DFT results

Substitutional I on the Te site (site 1 of 4) in Hf$_{3}$S$_{2}$Te$_{4}$ in P3m1 (1 in 16) was studied in r2SCAN+SOC (remark: doubtful: it includes the strain energy of another functional's geometry), where its substitution energy equals -0.08 eV. The (100) face of MoSn$_{5}$ intermetallic in I4/mcm (3.6 Å film) was studied in DFT (r2SCAN), where its near-Fermi-level density of states (DOS, window half-width ≈ 0.2 eV) equals 0.815 states/eV per atom. The (100) face of rubidium barium bromide (RbBaBr$_{3}$) in Pmmn (4.9 Å film) was studied in PBEsol+D3(BJ), where its calculated band gap equals 4.27 eV. wurtz-kesterite ZnCu$_{2}$SiS$_{4}$ was studied in AM05, where its calculated widest band gap in the vicinity of the Fermi level equals 2.055 eV and its calculated HOMO-LUMO energy gap ΔE$_{HL}$ equals 2.055 eV. As measured, ZnCu2SiS4 (α, orthorhombic) has a band gap of 3.04 eV. A 2D sheet of vanadium tin platinum selenide (VSnPtSe$_{6}$) in Cm (1 layer) was studied in HSE06+D3(BJ) (remark: doubtful: it includes the strain energy of another functional's geometry), where its heat of formation equals -0.39 eV atom⁻¹. Within vdW-DF3-opt1, the (100) surface of Pd3Ag4 in Immm (7.0 Å film) is found to have a calculated band gap of 0.00 eV. Ga$_{3}$N$_{2}$P in C2 was studied in WC (remark: doubtful: it includes the strain energy of another functional's geometry), where its heat of formation equals -0.32 eV atom⁻¹. The (111) face of hafnium zirconium nitride (Hf$_{6}$Zr$_{2}$N) in Fm$\bar{3}$m (15.4 Å film) was studied in optB88-vdW, where its calculated band gap equals 0.00 eV. Within BEEF-vdW, Li2AuSn2 in I41/amd is found to have a near-Fermi-level density of states (DOS, window half-width ≈ 0.2 eV) of 0.263 states/eV per atom. A neutral Si-site vacancy (site 1 of 3) in SnSi$_{5}$Ge$_{6}$ in P2 (24-atom cell, from the pure elements) was studied in DFT (r2SCAN), where its defect formation enthalpy ΔH$_{f}$ equals 2.57 eV. Within DFT (LDA), a neutral Al-site vacancy (site 2 of 5) in TiAl intermetallic in P3m1 (40-atom cell) is found to have a near-Fermi-level density of states (DOS, window half-width ≈ 0.4 eV) of 0.889 states/eV per atom. Within PET-OMat-S (machine-learned potential), the (110) face of Fe$_{2}$Pd$_{3}$Au intermetallic in P4/mmm (7.7 Å film) is found to have a surface energy per unit area of 1.54 J m-2.